Computed values

| Crystal | Symmetry | Case | Method | Integrated spin magnetization in the atom's Voronoi volume [electrons] |
|---|---|---|---|---|
| monoclinic HfO2 | #14 | Nb-on-Hf substitution, charge 0, spin 1/2, about C1 symmetry, nucleus: Hf with 7 O at 2.03 to 2.26 Å, 3.28 Å from the atom with the most spin | DD-PBE0 on HSE06 geometries | 0.000 |
| 4H-SiC | - | complex formed by F in an interstitial position and a Sc-on-Si substitution, 4H polytype, charge +1, spin 1/2, on the quasi-cubic site of Si, about Cs symmetry, nucleus: Si with 4 C at 1.84 to 1.97 Å and 1 Sc at 2.60 Å, 1.88 Å from the atom with the most spin | DD-PBE0 on HSE06 geometries | 0.008 |